DFT results

* low-density a-InGaZnO4 (ρ = 4.75 g/cm³), Zn atom (neighbours O at 1.85, 1.89 and 1.90 Å; nearest metal Ga at 2.88 Å; 2.46 Å from the defect) at an O vacancy (charge +2; the missing O was bonded to 1 In, 1 Ga and 1 Zn; nearest metals In at 2.4 Å, Zn at 2.5 Å, Ga at 3.0 Å, Ga at 3.4 Å and Zn at 3.8 Å): LAK on r2SCAN geometries (remark: such values missed their lab check; a learned potential made the glass; includes a lasting rearrangement of the glass) nuclear quadrupole coupling constant C_Q of ⁶⁷Zn 54.6 MHz, quadrupole asymmetry parameter η 0.15
* a-In–Ga–Zn–O with cation ratio In:Ga:Zn = 1:3:2, Zn atom (bonded to 4 O; 3.23 Å from the defect) at an O vacancy holding one H (charge -1; as H on metal; the missing O was bonded to 2 In and 1 Ga; nearest metals Ga at 1.8 Å, In at 1.8 Å, In at 2.0 Å, Ga at 3.2 Å and Ga at 3.2 Å): LAK on r2SCAN geometries (remark: such values missed their lab check; a learned potential made the glass; it may ionize in a larger cell; metals trap two of the electrons, and in HSE06 such forms are almost never as stable as charge +1) nuclear quadrupole coupling constant C_Q of ⁶⁷Zn 24.2 MHz
* amorphous In-Zn oxide (In:Zn = 1:3), Zn atom (bonded to 4 O; 2.43 Å from the defect) at interstitial H (charge -1; as a hydroxyl; nearest metals Zn at 2.2 Å, Zn at 2.4 Å, Zn at 2.4 Å, In at 2.6 Å and Zn at 2.7 Å): r2SCAN (remark: such values missed their lab check; a learned potential made the glass; it may ionize in a larger cell; metals trap two of the electrons, and in HSE06 such forms are almost never as stable as charge +1; includes a lasting rearrangement of the glass; the sign means little, as η is near 1) nuclear quadrupole coupling constant C_Q of ⁶⁷Zn -16.4 MHz, quadrupole asymmetry parameter η 0.91
* amorphous In-Ga-Zn oxide (In:Ga:Zn = 5:1:6), Zn atom (bonded to 4 O; 2.23 Å from the defect) at interstitial H (charge +1; as a hydroxyl; nearest metals Zn at 2.2 Å, Zn at 2.3 Å, Zn at 2.4 Å, In at 2.8 Å and In at 2.9 Å): LAK on r2SCAN geometries (remark: such values missed their lab check; a learned potential made the glass) nuclear quadrupole coupling constant C_Q of ⁶⁷Zn 16.9 MHz